Simulation summary

GePRh [Pmn2<sub>1</sub>, no. 31], (100) slab / r2SCAN / WF: 4.74 eV
NbOs<sub>2</sub>Ta<sub>2</sub> [I4/mmm, no. 139], (110) slab / r2SCAN / WF: 4.51 eV
Al<sub>3</sub>La<sub>2</sub>O<sub>9</sub>Sr [P-3m1, no. 164], (10-10) slab / r2SCAN / WF: 6.42 eV
N<sub>3</sub>ScTi<sub>5</sub> [C2/m, no. 12], (100) slab / r2SCAN / WF: 3.08 eV
BaOs<sub>2</sub>SSnYZr<sub>3</sub> [P4/nmm, no. 129], (001) slab / r2SCAN / WF: 1.28 eV
AlFe<sub>3</sub>Sb<sub>3</sub>Ti<sub>3</sub> [Imm2, no. 44], (110) slab, no spin / r2SCAN / WF: 3.91 eV
LiIr4Al3 [I4/mmm], (100) surface / r2SCAN+rVV10 / WF: 4.89 eV
Ba2GaIrO2 [P4/nmm], (001) surface / r2SCAN / WF: 1.11 eV